Simulation summary

amorphous-phase Ta2O5, reaction Ta-O + H2O → Ta-OH + H-O of one molecule with one Ta-O bond, initial state with the molecule next to one typical site: 2.05 Å bond, target Ta with 6 O neighbors, leaving O with 3 Ta neighbors, angles to the bond 108° and 124° by r2SCAN+rVV10 (remark: a learned potential made the glass; other bonds change too) -> Bader effective charge of the Ta being attacked 2.94 e, net atomic charge of the leaving O from Bader analysis -1.25 e, Bader effective charge of the O atom originating from the molecule -1.30 e, AIM charge on the hydrogen atom being transferred 0.67 e
amorphous-phase Ta3N5, reaction Ta-N + H2O → Ta-OH + H-N of one molecule with one Ta-N bond, product structure, from one representative bond of length 2.17 Å between the attacked Ta (bound to 7 N) and the departing N (bound to 3 Ta, at 98° and 100° to the bond) by r2SCAN+rVV10 (remark: a learned potential made the glass; other bonds change too; the molecule falls apart with no barrier; the attacked bond doesn't fully break) -> Bader effective charge of the Ta being attacked 2.66 e, net atomic charge of the leaving N from Bader analysis -1.47 e, Bader effective charge of the O atom originating from the molecule -1.30 e, AIM charge on the hydrogen atom being transferred 0.42 e